Crystal	Space group	Case	Theory	Remark	top zone-centre optical mode [cm⁻¹]	measured
LuRu<sub>3</sub>B	Pm-3m, #221	-	SevenNet-l3i5 (machine-learned potential)	without LO-TO splitting	593	-
BaMg<sub>2</sub>O<sub>3</sub>	P-3m1, #164	-	SevenNet-l3i5 (machine-learned potential)	without LO-TO splitting	509	-
ordered Mg<sub>0.5</sub>Hg<sub>0.5</sub>Te	I-42d, #122	at 2 GPa	PET-OMAD-S (machine-learned potential)	without LO-TO splitting	270	-
PdPt<sub>5</sub>Cu<sub>2</sub>	I4/mmm, #139	-	r2SCAN	without LO-TO splitting	237	-
β-PtO<sub>2</sub>	Pnnm, #58	-4.5% uniaxial strain along [001], other dimensions held	WC	without LO-TO splitting	738	unstrained PtO2 (α, P-3m1): highest zone-centre phonon = 560 cm⁻¹ (Eg, highest of Raman-active modes only, Raman scattering)
In<sub>3</sub>Ga<sub>4</sub>NAs<sub>6</sub>	Cm, #8	-	r2SCAN	without LO-TO splitting	538	-
Ti2WIn	P4/mmm	-	PBEsol	without LO-TO splitting	289	-
MgNi	P4/mmm, #123	-	LDA	without LO-TO splitting	302	-
ordered In<sub>0.5</sub>Al<sub>0.5</sub>Se	C2/c, #15	-	PET-MAD-S 1.6 (machine-learned potential)	without LO-TO splitting	426	-
Ca<sub>3</sub>CuAl<sub>3</sub>Ge<sub>2</sub>	P-62m, #189	-	PBEsol	without LO-TO splitting	308	-
Ba<sub>3</sub>In<sub>2</sub>Zn	P4/mmm, #123	-	HSE06	without LO-TO splitting	93	-
PbS2	P42/mnm	-	PBEsol	without LO-TO splitting	299	-